[r2SCAN+D3(BJ)] As4Se5 (P2_1/m): shortest As–neighbor distance in the first coordination shell = 2.387 Å, largest As–ligand distance in the first coordination shell = 2.524 Å
[HSE06] ZrCu2Hg (Fm-3m) (remark: without LO-TO splitting): ω_max(Γ) = 201 1/cm
[rSCAN] Co2AlSi2 (P-3m1): mean density of states in a window of roughly ±0.2 eV centred on EF = 0.287 states/eV per atom
[r²SCAN] AgCu3Ga2 (P3m1), on the lattice of AgCu3Al2: ρ0 × λ (∥ c) = 9.938 10⁻¹⁶ Ω m²
[r²SCAN] Ti10PbSi (C2/m): cell volume per atom = 17.2 Å3/atom
[vdW-DF3-opt2] CaTi2Ga4 (I4/mmm) (remark: doubtful: the average over energy may be far from the value at the Fermi level itself, and can even change the other way): mean density of states in a window of roughly ±0.2 eV centred on EF = 0.798 states/eV per atom
[optPBE-vdW] Au5In (P-6m2): computed bandgap = 0.00 eV
[PBEsol+SOC] TiAgCu (I4mm), on the lattice of ZrAgCu: magnetic moment = 0.16 Bohr magnetons per atom
[PET-OMat-S (machine-learned potential)] Pb6Se3S2 (C2/m): cell volume per atom = 30.0 Å3/atom
[SCAN] YLuNi2Sb2 (P-4m2), 1 + 1 superlattice (remark: doubtful: it includes the strain energy of another functional's geometry): formation enthalpy = -0.99 eV/atom
[LDA] ordered Sn2Te2Se0.5S0.5 (P2/m): mean density of states in a window of roughly ±0.4 eV centred on EF = 0.467 states/eV per atom, modulus of rigidity (Hill average) = 14.60 GPa, E_Hill = 39.36 GPa, highest zone-center phonon frequency of the computed cell = 175.9 1/cm, Voigt-Reuss-Hill Poisson ratio ν_VRH = 0.348
[WC] PdNi2Al (P4/mmm): mean density of states in a window of roughly ±0.2 eV centred on EF = 1.011 states/eV per atom, mean Fermi speed = 2.432 10⁵ m/s, spin polarization near the Fermi level = -24.23 %, maximum atom-resolved spin moment = 0.218 Bohr magnetons
[optB88-vdW] RuRhZnSn (F-43m): frequency of the lowest Γ-point optical mode (negative values denote imaginary frequencies) = 142.7 1/cm
[HSE06] Sr2Ir2GaGe (P4mm): mean density of states in a window of roughly ±0.2 eV centred on EF = 0.416 states/eV per atom
[OFR2] TaSi (Pnma), +1% uniaxial strain along [001]: mean density of states in a window of roughly ±0.2 eV centred on EF = 0.501 states/eV per atom, E_strained − E_unstrained = 1.508 meV atom⁻¹, σ (uniaxial, tension positive) = 3.270 GPa
[PBEsol+U] AgCu2AsS4 (I-42m): computed Eg^dir = 0.576 eV